First-principles data

Q: What does hybrid DFT (HSE06) give for C₆H₁₂O₁₂·2H₂O [P1̄, No. 2]?
A: The calculated direct band gap is 7.15 eV and the calculated band-gap energy (incl. SOC) is 6.85 eV.